DFT results

When a (11$\bar{2}$0)-oriented hexagonal SrAlSi surface (space group P$\bar{6}$m2, #187) (film thickness 10.6 Å) is calculated with WC, the workfunction is 3.6 eV. We ran PBEsol on Sc5Al2InN8 (space group Cmm2) and found that its mean interatomic distance between indium and its 6 nearest neighbouring atoms is 2.256 Å. When a neutral Al vacancy (next to 4 As) in Al5PAs4 (space group I-4) (30-atom cell) is calculated with PBEsol, the mean outward relaxation of the nearest neighbours around the defect is -0.244 Å and the largest displacement of a host atom is 0.247 Å. We ran MACE-MPA-0 (machine-learned potential) on Au2AlGa3 (space group Pn-3m) and found that its polycrystalline shear modulus in the Voigt-Reuss-Hill approximation is 19.99 GPa, its aggregate Young's modulus Y (VRH) is 55.18 GPa, its max. Γ phonon freq. (computed cell) is 231.2 cm⁻¹, its mixing energy relative to AuAl$_{2}$ and AuGa$_{2}$ in the Fm$\bar{3}$m structure is 8.022 meV atom⁻¹, its ν (Hill average) is 0.380 and its longitudinal sound speed in the polycrystalline material is 3.396 km/s. We ran PET-MAD-S 1.6+D3(BJ) (machine-learned potential) on a neutral Ge-on-Si antisite (site 2 of 2) in GeSi2N4 (space group P21/m) (28-atom cell, from the pure elements) and found that its ΔE$_{f}$ is 2.7 eV. When a (11$\bar{2}$0)-oriented trigonal Ga$_{2}$AlN$_{3}$ surface (space group P3m1, #156) (film thickness 9.5 Å) is calculated with HSE06@PBE, the ionization potential (IP) is 6.6 eV. When a two-dimensional (2D) nanosheet of alpha-zirconium nitride iodide (space group Pmmn, #59) (2 layers thick) is calculated with r²SCAN+D3(BJ), the theoretical energy band gap is 1.7 eV. We ran LDA on a two-dimensional (2D) nanosheet of 2H-WSSe (space group P6$_{3}$mc, #186) (3 layers thick) and found that its effective mass of electrons is 0.57 m0. When trigonal In$_{5}$BN$_{6}$ (space group P31m, #157) is calculated with LDA, the lattice parameter a is 5.792 Å and the c-axis lattice parameter is 5.385 Å. When a substitutional Ge impurity at the Ga site (Ge$_{\mathrm{Ga}}$) (next to 8 Ga, 3 W and 1 Zr) in monoclinic ZrWGa$_{6}$ (space group C2/m, #12) (8.33% Ge substitution) is calculated with PBE, the density of electronic states g(E) within roughly 0.4 eV on either side of the Fermi level is 0.320 states/eV per atom. We ran WC on tetragonal ZnInGaTe$_{4}$ (space group I$\bar{4}$, #82) and found that its effective mass of electrons is 0.09 m0. When monoclinic In$_{4}$B$_{2}$AsP$_{5}$ (space group Cm, #8) is calculated with PET-OMAD-S (machine-learned potential), the E$_{f}$ is -0.1 eV atom⁻¹.